First-principles data

IrSn [No. 166] | MS-B86bl (remark: doubtful: it includes the strain energy of another functional's geometry) | energy relative to the Cmcm structure 325.6 meV/atom
CePt [No. 221] | DFT (PBEsol) | energy relative to the Cmcm structure 123.4 meV/atom | Poisson's ratio (Hill average) 0.443 | longitudinal speed of sound in a polycrystal 3.141 km/s | transverse speed of sound in a polycrystal 1.004 km/s | elastic Debye temperature 122.3 K
LuCo [Pm-3m] | PBEsol+SOC (remark: doubtful: it includes the strain energy of another functional's geometry) | energy relative to the Cmcm structure 34.42 meV/atom
CaZn [Pm-3m] | HSE06 hybrid DFT (remark: doubtful: it includes the strain energy of another functional's geometry) | energy relative to the Cmcm structure 15.44 meV/atom
Cs3H2F [Immm] | PBEsol+D3 | energy relative to the Cmcm structure -0.11 meV/atom
ScSi2 [P6/mmm] | sX-LDA (remark: doubtful: it includes the strain energy of another functional's geometry) | energy relative to the Cmcm structure 167.9 meV/atom
La₂InTe [No. 47] | r2SCAN+D3(BJ) (remark: doubtful: it includes the strain energy of another functional's geometry) | energy relative to the Cmcm structure 92.93 meV/atom
InTe₂ [No. 205] | DFT-LDA (remark: doubtful: it includes the strain energy of another functional's geometry) | energy relative to the Cmcm structure 113.9 meV/atom
V3C [Pnma] | GFN1-xTB (tight binding) (remark: doubtful: it relaxed to a cell whose proportions differ from the given one's by over 8%) | energy relative to the Cmcm structure -41.89 meV/atom
LaBi₂ [No. 129] | SevenNet-l3i5 (machine-learned potential) (remark: doubtful: it relaxed to a cell whose proportions differ from the given one's by over 8%) | energy relative to the Cmcm structure 75.33 meV/atom
TiCoCu [P4/nmm] | RPA@PBEsol (remark: doubtful: it includes the strain energy of another functional's geometry) | energy relative to the Cmcm structure 62.03 meV/atom
LaRuC₂ [No. 38] | MS1 (remark: doubtful: it includes the strain energy of another functional's geometry) | energy relative to the Cmcm structure 49.78 meV/atom
BrI [No. 216] | PET-OMAD-S (machine-learned potential) (remark: doubtful: it includes the strain energy of another functional's geometry) | energy relative to the Cmcm structure 565.8 meV/atom
La₂GaTe [No. 166] | DFT-LDA (remark: doubtful: it includes the strain energy of another functional's geometry) | energy relative to the Cmcm structure 91.06 meV/atom
YPd [No. 221] | sX-LDA (remark: doubtful: it includes the strain energy of another functional's geometry) | energy relative to the Cmcm structure 52.64 meV/atom
Hf₂FeSi [No. 59] | HSE06 hybrid DFT (remark: doubtful) | energy relative to the Cmcm structure 11.35 meV/atom